gaseous NiI2, name: nickel diiodide | binary-encounter-Bethe (BEB) theory on G0W0 levels//ωB97X-D3(BJ) (remark: not checked against measurements) | electron-impact ionization rate coefficient (Maxwellian electrons, kT = 2 eV): 6.3e-16 m³/s | electron-impact ionization rate coefficient (Maxwellian electrons, kT = 3 eV): 4.7e-15 m³/s | electron-impact ionization rate coefficient (Maxwellian electrons, kT = 5 eV): 2.7e-14 m³/s | electron-impact ionization rate coefficient (Maxwellian electrons, kT = 10 eV): 1.2e-13 m³/s
aluminum on the gallium site near the interface of a-Al2O3 on a-InGaZnO4, 2.2 Å from interface 1 in a-InGaZnO4, coordinated by 5 O | HSE06 (remark: one site in one model; shallow levels aren't counted; includes a wider rearrangement of the stack) | stable charge with the Fermi level at the VBM of amorphous InGaZnO4: 2 e | stable charge with the Fermi level at the CBM of amorphous InGaZnO4: 0.00 e
β-SiC, Au substituting for Si (Au_Si), 3C polytype, charge +1, spin 1, about C1 symmetry, nucleus: C with 4 Si at 1.88 to 1.89 Å, 6.38 Å from the atom with the most spin | r²SCAN on HSE06 geometries (remark: the ground state is unsure; in a test radical the isotropic part was over 25% off the all-electron value) | isotropic ¹³C hyperfine coupling a: 7.38 MHz | axial ¹³C hyperfine coupling b (A∥ = a + 2b): 1.74 MHz
amorphous InZnO_x (In/Zn = 2/1), In atom (with a share of the trapped electrons; neighbours O at 2.08, 2.09 and 2.28 Å; nearest metal Zn at 2.60 Å; 2.93 Å from the defect) at interstitial H (charge -1; as a hydroxyl; nearest metals Zn at 2.4 Å, In at 2.8 Å, In at 2.9 Å, In at 3.0 Å and In at 3.1 Å) | r2SCAN (remark: such values missed their lab check, which had only other elements; a learned potential made the glass; metals trap two of the electrons, and in HSE06 such forms are almost never as stable as charge +1; the sign means little, as η is near 1) | quadrupole coupling C_Q of ¹¹⁵In: 357 MHz | field-gradient asymmetry η: 0.85
gaseous TiCp(OMe)2, name: (cyclopentadienyl)dimethoxotitanium | binary-encounter-Bethe (BEB) theory on Hartree-Fock orbitals with an ωB97M-V threshold (remark: not checked against measurements) | electron-impact ionization rate coefficient (Maxwellian electrons, kT = 2 eV): 7.6e-16 m³/s | electron-impact ionization rate coefficient (Maxwellian electrons, kT = 3 eV): 5e-15 m³/s | electron-impact ionization rate coefficient (Maxwellian electrons, kT = 5 eV): 2.9e-14 m³/s
monoclinic Ga2O3, Al–Ca complex (Al_Ga–Ca_Ga), charge +1, spin 1, on the Ga site with 6 O at a mean 2.00 Å and the Ga site with 6 O at a mean 2.00 Å, about C1 symmetry, nucleus: O with 2 Ga at 1.90 to 2.07 Å and 1 Ca at 2.31 Å, with the most spin | r²SCAN on HSE06 geometries (remark: in a test radical the isotropic part was over 25% off the all-electron value) | isotropic ¹⁷O hyperfine coupling a: -46.0 MHz | axial ¹⁷O hyperfine coupling b (A∥ = a + 2b): -54.2 MHz
zinc blende CdTe (F-43m), W substituting for Cd (W_Cd), ground-state configuration in each charge state | HSE06 (remark: not checked against measurements) | transition level above valence band (+2/+1): 0.77 eV | pressure coefficient of the transition level's height above the valence band (+2/+1): -65 meV/GPa | pressure coefficient of the transition level's depth below the conduction band (+2/+1): 151 meV/GPa
rearranged form of amorphous Si3N4 with F and NH, one impact of a neutral 50 eV Ar atom, incident at 75° from the normal, on a line that passes 0.80 Å from H 0.7 Å above the top and 1.53 Å from N at the top, slab at 0 K, at the moment of the greatest force on the projectile | r²SCAN molecular dynamics (remark: one trajectory, not a mean; a learned potential made the glass) | force on the projectile: 26.1 eV/Å | distance from the projectile to the nearest F atom: 1.60 Å | depth of the projectile (below the host's highest atom, negative above it): -1.66 Å | kinetic energy of the projectile: 30.56 eV
interstitial W solute atom in hydrogen-containing amorphous silicon nitride (SiN:H, 20% H), averaged over the lowest-energy site in each cell | r2SCAN (remark: not checked against measurements; the glass is a bond-switching model; the guest binds to a flaw of the glass in some cells; inside a band) | transition level above valence band (+4/+2): -0.06 eV
rutile SnO2 (P42/mnm), vacancy of Sn, net spin 1 μB at charge -3 and 0 μB at charge -4 | HSE06 + one-dimensional multiphonon theory (remark: an unsure charge correction; the carrier changes its orbital on the way; such values missed their lab check badly, and real capture can be far faster) | direct multiphonon capture cross-section at 300 K (electron capture at charge -3): 3.4e-21 cm² | direct multiphonon capture cross-section at 150 K (electron capture at charge -3): 1.2e-23 cm² | direct multiphonon capture cross-section at 450 K (electron capture at charge -3): 4.7e-20 cm² | direct multiphonon capture coefficient at 300 K (electron capture at charge -3): 8.3e-14 cm³/s | activation energy of the capture cross-section near 300 K (electron capture at charge -3): 0.19 eV
CHOH* → HCO* + H* on Hf/N-terminated HfN(100) | rev-vdW-DF2 (remark: not checked against measurements) | reaction energy (each species adsorbed separately): -1.34 eV
otherwise H-terminated Si(110), band of the antisymmetric Ge-Cl stretch of Cl bonded to Ge (2 modes per cell) at the reacting site after the step GeCl4(g) → GeCl3* + Cl* (at two bonded surface atoms (bare Si and bare Si)), supercell cross-section 1.3 nm² | rev-vdW-DF2 (remark: the product may have lower forms) | mean length of the stretching bonds: 2.183 Å
a-InGaZnO (In:Ga:Zn = 4:1:1), O atom (bonded to 3 In; 3.66 Å from the defect) at an O vacancy (charge +2; the missing O was bonded to 4 In; nearest metals In at 2.0 Å, In at 2.3 Å, In at 2.5 Å, In at 2.6 Å and In at 3.1 Å) | r2SCAN (remark: not checked against measurements; a learned potential made the glass; includes a lasting rearrangement of the glass; without the cell's charged background, about 0.2 eV higher per unit of positive charge; with the core hole its sign may differ) | initial-state O 1s binding-energy shift (relative to its element's mean in the defect-free film): 0.04 eV | initial-state O 1s binding-energy shift (relative to the same atom without the defect): -0.19 eV
Ge vacancy near the SiO2/Si0.75Ge0.25(001) interface (Si0.75Ge0.25 strained to Si), 6.1 Å into Si0.75Ge0.25 from interface 2, local environment 1 Ge + 3 Si | TASK (remark: one site in one model; one charge is only metastable; a nearby site is lower; a lower state of another sort isn't counted; the same calculation in HSE06 missed its lab check) | transition level above valence band of Si0.75Ge0.25 (+1/0): -0.22 eV
amorphous In-Ga-Zn oxide (In:Ga:Zn = 2:3:1), O atom (bonded to 1 In and 2 Ga; 3.44 Å from the defect) at an O vacancy holding one H (charge +1; as H on metal; the missing O was bonded to 3 In; nearest metals In at 2.0 Å, In at 2.1 Å, In at 2.4 Å, Ga at 3.1 Å and Zn at 3.3 Å) | HSE06 on r²SCAN geometries (remark: such values missed their lab check; a learned potential made the glass) | quadrupole coupling C_Q of ¹⁷O: 4.40 MHz
monoclinic HfO2 (P21/c), Ca–Ti complex (Ca_Hf–Ti_Hf), charge -1, spin 1/2, about C1 symmetry, nucleus: Ca with 7 O at 2.19 to 2.53 Å, part of the defect, 4.51 Å from the atom with the most spin | HSE06 (remark: this charge is never the stable one) | quadrupole coupling eQVzz/h of ⁴³Ca: -4.99 MHz | field-gradient asymmetry η: 0.68 | net spin on the atom (in its Voronoi cell): 0.006 electrons | net s spin on the atom (in its PAW sphere): 0.001 electrons | net p spin on the atom (in its PAW sphere): 0.001 electrons | net d spin on the atom (in its PAW sphere): 0.002 electrons
m-ZrO2, Ge–vacancy complex (Ge_Zr–Va_O), charge state +1, total spin 1/2, O site with CN = 3 (avg. O–Zr 2.09 Å), point group ≈ C1 | r²SCAN on HSE06 geometries (remark: this charge is never the stable one) | net spin on all the Ge atoms: 0.46 electrons | net spin on all the O atoms: 0.49 electrons | net spin on all the Zr atoms: 0.05 electrons
Ti-for-Ni substitution at the (111) twin boundary of MnP-structure NiSi, GB solute coverage = 0.88 atoms nm⁻² | r2SCAN (remark: not checked against measurements) | segregation energy from the same sort of site in bulk NiSi (negative if bound) (most stable site): -1.51 eV
bilayer MoSSe with the Se–Se interface (S–Mo–Se/Se–Mo–S) and AbA BcB stacking, under +4% biaxial strain, stacking listed bottom to top, anions in uppercase | HSE06 on r²SCAN+rVV10 geometries (remark: not checked against measurements) | calculated band gap: 0.98 eV
gaseous GeF4, name: germanium tetrafluoride | binary-encounter-Bethe (BEB) theory on G0W0 levels//ωB97X-D3(BJ) (remark: not checked against measurements) | electron-impact ionization rate coefficient (Maxwellian electrons, kT = 2 eV): 9.6e-18 m³/s | electron-impact ionization rate coefficient (Maxwellian electrons, kT = 3 eV): 2.1e-16 m³/s | electron-impact ionization rate coefficient (Maxwellian electrons, kT = 5 eV): 2.9e-15 m³/s | electron-impact ionization rate coefficient (Maxwellian electrons, kT = 10 eV): 2.6e-14 m³/s
one Nb atom on free-standing monolayer InSe with one Se vacancy in the upper face, at the transition state for passing through | r²SCAN+rVV10 (remark: the highest hop lies on one face, not in the crossing) | deformation energy of the sheet: 4.46 eV
substitutional tungsten (W_Zn) with additional hydrogen near the a-Al2O3/a-InGaZn4O7 heterointerface, within non-crystalline InGaZn4O7, 6.9 Å from interface no. 1 | HISS (remark: one site in one model; not checked against measurements) | binding energy (positive if bound) relative to a free H atom (charge +4 before and after): 2.20 eV | binding energy (positive if bound) relative to a free H atom (Fermi level at the VBM of amorphous InGaZn4O7): 4.95 eV | binding energy (positive if bound) relative to a free H atom (Fermi level at mid-gap of amorphous InGaZn4O7): 3.25 eV
Aurivillius-phase Ta2Bi2SrO9 (Cmc21), Pt interstitial (Pt_i) | r2SCAN | Bader charge of the Pt atom (defect charge +5): 1.50 e | Bader charge of the Pt atom (defect charge +4): 0.93 e | Bader charge of the Pt atom (defect charge +2): 0.94 e
dried amorphous SiO2, with strained, exposed Si and 1.4 free OH per nm², N atom (bonded to 2 C and Ta; one of 3 alike) of intact adsorbed Ta(NMe2)5, coverage 0.69 per nm² | PBEsol ΔSCF on r²SCAN+rVV10 geometries (remark: not checked against measurements; one small patch, and a learned potential made the glass; the surface is metastable, as it has a lower form; at best metastable, as a reacted form is lower) | core-level N 1s binding-energy shift (relative to N bonded to 2 C and Ta in gaseous Ta(NMe2)5, a mean over 5 such atoms): 1.44 eV
unfunctionalized AlN(10-10), ordered monolayer of the alcohol C12H26O (R-OH → RO* + H*, R = dodecyl, H* on a surface anion), 2-molecule cell, 4.32 molecules/nm² | rev-vdW-DF2 (remark: this kind of calculation missed its lab check) | monolayer thickness (from the uncoated surface's top atom to the molecules', not counting H): 12.7 Å
perovskite-structured LaLuO3, (110)-oriented film under -2% biaxial strain, Pnma phase | r²SCAN+rVV10 (remark: not checked against measurements) | effective coordination number of Lu: 6 | largest displacement of Lu from its ideal site: 0.00 Å | largest displacement of O from its ideal site: 0.74 Å
zinc blende ZnTe, Si substituting for Te (Si_Te), defects of charge -2 at 1×10²⁰ cm⁻³, 300 K, single-mode relaxation time approximation, no scattering by free electrons or holes | r²SCAN + T-matrix and Boltzmann transport (remark: this method missed its lab check on dopants that give free carriers; the defect's scattering is probably a little low; the change in the bonds probably reaches beyond the atoms calculated) | phonon frequency (below which 50% of the heat is carried): 0.91 THz | phonon mean free path (below which 50% of the heat is carried): 430 nm
(110) face of bare tungsten, ordered monolayer of the carboxylic acid C13H26O2 (R-COOH → RCOO* + ½ H2, R = dodecyl) | r²SCAN+rVV10 on rev-vdW-DF2 geometries (remark: not checked against measurements; a small difference, which magnifies errors; at one density or more, a carboxylate has bent over, and binds through its carbon too) | reaction energy per added molecule (on going from 4.04 to 4.72 per nm², negative if favourable): -4.1 eV
amorphous Ga-Zn oxide (Ga:Zn = 1:1), Ga atom (neighbours O at 1.82, 1.83 and 1.88 Å; H at 1.63 Å; nearest metal Ga at 3.03 Å; 1.63 Å from the defect) at an O vacancy holding one H (charge -1; as H on metal; the missing O was bonded to 1 Ga and 2 Zn; nearest metals Ga at 1.7 Å, Zn at 2.0 Å, Zn at 2.3 Å, Zn at 2.8 Å and Ga at 3.6 Å) | HSE06 ΔSCF on r²SCAN geometries (remark: not checked against measurements; a learned potential made the glass; it may ionize in a larger cell; metals trap two of the electrons; without the cell's charged background, about 0.2 eV higher per unit of positive charge) | core-level Ga 2p binding-energy shift (relative to its element's mean in the defect-free film): 0.25 eV
a-InGaZnO (In:Ga:Zn = 4:2:3), O atom (of those within 4 Å) whose 1s level changes most at an O vacancy holding one H (charge -1; with two electrons trapped on metals) | r2SCAN (remark: such values missed their lab check; a learned potential made the glass; most sites may ionize in a larger cell; some sites include a lasting rearrangement of the glass; most sites are probably less stable than at charge +1) | size of the quadrupole coupling C_Q of ¹⁷O (mean over 23 sites): 3.92 MHz | size of the quadrupole coupling C_Q of ¹⁷O (lowest of 23 sites): 1.79 MHz | size of the quadrupole coupling C_Q of ¹⁷O (highest of 23 sites): 5.60 MHz | scatter (1σ) of the size of the quadrupole coupling C_Q of ¹⁷O (over 23 sites): 1.26 MHz | size of the quadrupole coupling C_Q of ¹⁷O (mean over the 3 sites where it's bonded to 2 In, 1 Ga and 1 Zn): 2.54 MHz | size of the quadrupole coupling C_Q of ¹⁷O (mean over the 5 sites where it's bonded to 3 In): 4.10 MHz
clean (111) surface of copper, C atom (bonded to 3 H and C; one of 3 alike) of intact adsorbed tBuNHNH2, surface coverage 1.14 nm⁻² | r²SCAN ΔSCF on r²SCAN+rVV10 geometries (remark: its lab check passed, but had no case like this; the hole is probably overscreened in this small cell) | core-level C 1s binding energy (from the Fermi level, calibrated to one measured line): 285.44 eV
Sc-substituted polar orthorhombic HfO2 with Sc on 6.25% of cation sites and 1.56% of the O sites vacant to compensate it, (111)-oriented film at +3% epitaxial strain, biaxial, one Hf30Sc2O63 special quasirandom structure, uniform switching in which polar layers become spacers and vice versa | r²SCAN+rVV10 | volume per cation site (at the transition state): 35.45 Å³ | calculated band gap (at the transition state): 4.25 eV